First-principles data

ordered HgSe0.2Te0.8 (space group I-4) by LDA -> volume 32 A^3/atom
ordered Sn0.2Si0.4Ge0.4 (space group Cm) by PBEsol -> volume 24 A^3/atom